{"formula": "NbMo2O3", "sg": "P4/mmm", "xc": "DFT-PBEsol", "volume [Å³/atom]": 12}
{"formula": "hexagonal AlVB4", "sg": "P6/mmm, hexagonal", "case": "H_i", "xc": "DFT-r2SCAN", "remark": "in a cell of 24 atoms", "binding energy of one added H atom [eV]": -1.78, "volume that one added H atom takes up [Å³]": 2.9}
{"formula": "Mg6Hf9N16", "sg": "P-42m", "case": "(111) surface", "xc": "DFT-r2SCAN", "surface energy [J/m2]": 1.7}
{"formula": "triclinic Nb5HfSc6O24", "sg": "P-1, triclinic", "xc": "DFT-r2SCAN", "volume [Å³/atom]": 12}
{"formula": "rhombohedral Mg7TeI12", "sg": "R-3, rhombohedral", "xc": "DFT-HSE06", "computed least direct gap [eV]": 3.44}
{"formula": "orthorhombic GaBF4", "sg": "Pnma, orthorhombic", "xc": "DFT-r2SCAN", "net moment [μB/atom]": 0.0}
{"formula": "tetragonal Be2Si3CN4", "sg": "P-4m2, tetragonal", "xc": "a calculation of effective masses (r²SCAN on HSE06's structure, without spin-orbit coupling)", "remark": "or more", "hole mass in the heaviest direction [mₑ]": 50}
{"formula": "tetragonal Pt2Ni4Ta3", "sg": "I4/mmm, tetragonal", "xc": "DFT-r2SCAN", "density [g/cm³]": 15.27, "cohesive energy [eV/atom]": 6.44, "states at Fermi level [per eV per atom]": 0.378}
{"formula": "monoclinic BeBa4O5", "sg": "P2_1, monoclinic", "xc": "DFT-r2SCAN", "density [g/cm³]": 5.61, "energy above competing phases [meV/atom]": 154, "cohesive energy [eV/atom]": 5.30}
{"formula": "trigonal Hf7C6O2", "sg": "P-3m1, trigonal", "xc": "DFT-r2SCAN", "net moment [μB/atom]": 0.0}
{"formula": "monoclinic Nb6Lu6C11", "sg": "C2/m, monoclinic", "xc": "DFT-r2SCAN", "net moment [μB/atom]": 0.0}
{"formula": "Ni2PtCu2Al5", "sg": "P3m1", "xc": "DFT-r2SCAN", "shear modulus [GPa]": 70, "Young's modulus [GPa]": 180}
{"formula": "YPdPt2", "sg": "P4/mmm", "case": "(110) surface", "xc": "DFT (LDA)", "work function [eV]": 4.6}
{"formula": "YbAl2GeTe5", "sg": "R3m", "xc": "r²SCAN+D4", "energy of formation [eV/atom]": -0.7}
{"formula": "HfTi2Si6", "sg": "Cmcm", "case": "(130) surface", "xc": "DFT-r2SCAN", "surface energy [J/m2]": 1.7}
{"formula": "(21-30) hexagonal W3TiHf2 surface", "sg": "P6_3/mmc, hexagonal", "xc": "DFT-r2SCAN", "work function [eV]": 3.7}
{"formula": "triclinic BiSbClF7", "sg": "P-1, triclinic", "xc": "DFT-HSE06", "computed band gap [eV]": 5.2}
{"formula": "orthorhombic Hf3O3N2", "sg": "Cmcm, orthorhombic", "xc": "DFT-r2SCAN", "shear modulus [GPa]": 83, "Young's modulus [GPa]": 218}
{"formula": "tetragonal ScNiMg5LiO8", "sg": "P4/mmm, tetragonal", "xc": "r²SCAN+U", "energy of formation [eV/atom]": -2.9}
{"formula": "triclinic MoTaSn4Ti14O40", "sg": "P-1, triclinic", "xc": "DFT-HSE06", "computed band gap [eV]": 1.1}
{"formula": "Tb3NiAlO7", "sg": "P63", "xc": "r²SCAN+U", "volume [Å³/atom]": 12}
{"formula": "KNbS2", "sg": "P63/mmc", "xc": "the study of doping limits (r²SCAN, against HSE06's band edges)", "p-type doping limit above the valence-band top [eV]": -2.43, "n-type doping limit below the conduction-band bottom [eV]": 1.31}
{"formula": "LaNb3O9", "sg": "Pna21", "xc": "HSEsol", "volume [Å³/atom]": 12}
{"formula": "monoclinic Nb4TiSi2Sb", "sg": "C2/m, monoclinic", "xc": "DFT-r2SCAN", "volume [Å³/atom]": 17}